compound	symmetry	case	method	result
K7Mo3O13	P-1	-	r2SCAN+U	crystal density 2.94 g/cm3; energy relative to competing phases 45 meV atom⁻¹
Cd₇Hg₇GdLiTe₈Se₈	P1, #1	-	HSEsol	maximum local magnetic moment 7.01 Bohr magnetons; saturation magnetisation μ_0M_s 0.08 T
ThCu4Zn	P63mc	-	DFT (r2SCAN)	magnetic moment per atom 0.00 μB/atom
In2Ga13RhO24	P-1	-	r2SCANh	calculated band-gap energy (incl. SOC) 2.61 eV
Ti₆O₇N₃(010) slab	Cm, #8	-	DFT (r2SCAN)	work function Φ 3.66 eV
Al₄SiO₈	C2/m, #12	-	DFT (r2SCAN)	volume 9.5 Å³/atom
W₃VC₂	Pc, #7	-	DFT (r2SCAN)	bulk elastic modulus 331 GPa
SnIn₄Mg₄AgTe₁₂	C2, #5	-	r2SCAN+rVV10	crystal density 4.97 g/cm3; cohesive energy per atom 3.02 eV/atom; Fermi-level density of states 0.192 per eV per atom
NbTa₂C₃	P6₃/mmc, #194	-	DFT (r2SCAN)	bulk elastic modulus 328 GPa
RuAl₃O₆(112̄6) slab	R3̄, #148	-	DFT (r2SCAN)	surface energy γ 1.97 J m-2
zinkosite (ZnSO₄)	-	(021) facet	DFT (r2SCAN)	surface energy γ 0.54 J m-2
YCo3B2	P6/mmm	-	DFT (r2SCAN)	magnetic moment per atom 0.00 μB/atom
Sc9Bi5O5	C2/m	-	r2SCAN+rVV10	volume 19.4 Å³/atom
KNaGa2O4	C2	-	hybrid DFT (HSE06)	heat of formation -1.91 eV/atom
UTl₂O₄	I4/mmm, #139	-	DFT (r2SCAN)	crystal density 8.98 g/cm3; energy relative to competing phases 13 meV atom⁻¹; cohesive energy per atom 5.26 eV/atom
Ga₃InO₆	P1̄, #2	-	hybrid DFT (HSE06)	heat of formation -1.87 eV/atom
Mo₂Cs₂O₇(001) slab	P1̄, #2	-	DFT (r2SCAN)	ionization potential (IP) 7.15 eV
HfTe₂	P3̄c1, #165	-	optB86b-vdW	magnetic moment per atom 0.00 μB/atom
InSc₂Au₂AgO₆	C2/m, #12	-	DFT (r2SCAN)	modulus of rigidity (G) 41 GPa; Young's modulus (Y) 113 GPa
LiScTe2	R-3m	-	hybrid DFT (HSE06)	calculated energy gap 1.20 eV
Sc2Nb3Al2Si2	Pnma	-	DFT (r2SCAN)	heat of formation -0.58 eV/atom
Sn₂NaAs₂	R3̄m, #166	face: (0 0 1)	a learned potential, on slabs that it relaxed and DFT didn't	mean surface energy γ of the equilibrium morphology (slabs relaxed by ML force field, not by DFT) 0.63 J m-2; percentage area of the dominant form in the equilibrium habit, from slabs optimised with a machine-learned interatomic potential and not DFT 30 %; Wulff shape flatness (MLIP-relaxed slabs, no DFT relaxation) 1.09; equilibrium crystal shape (ECS) elongation from MLFF-relaxed slabs without DFT relaxation 1; ECS sphericity from MLFF-relaxed slabs without DFT relaxation 0.95; relative area of the {001} form in the equilibrium morphology (slabs optimised with a machine-learning force field, not by DFT) 13 %
BiAlO3	Pmc21	-	DFT (r2SCAN)	ε_elec from r2SCAN 5.07
AlGaLi₂Te₄(110) slab	I4̄, #82	-	r2SCAN+rVV10	surface energy γ 0.46 J m-2